Calculated properties

## reaction AlH3(N(CH3)3)* → AlH2(N(CH3)3)* + H* on Ir(111) precovered with 11.6 F per nm², slab area 1.03 × 10⁻¹⁴ cm² per cell
harmonic transition-state theory on RPBE//rev-vdW-DF2 results
remark: the saddle has no imaginary mode on a rigid slab; may be too fast, as any rise to the separated fragments isn't counted
log10 γ (reaction probability per gas-phase collision with the surface, no blocking by the layer, 300 °C): 0.0

## elementary step CH3OH* → CH2OH* + H* on F-covered Mo(110) with 10.7 preadsorbed F atoms per nm², slab area 1.12 × 10⁻¹⁴ cm² per cell
harmonic transition-state theory on r2SCAN+rVV10//rev-vdW-DF2 results
remark: the same calculation in rev-vdW-DF2 missed its lab check on clean surfaces' barriers; the layer has a lower arrangement that the search missed; the barrier may be too high, as the path starts above the reactants' lowest state; counts from the reactant's rearranged layer; the top may be too high, as its layer is in a higher form than the reactant's; any barrier to entering the layer is left out
log10 γ (reaction probability per gas-phase collision with the surface, no blocking by the layer, 300 °C): -2.2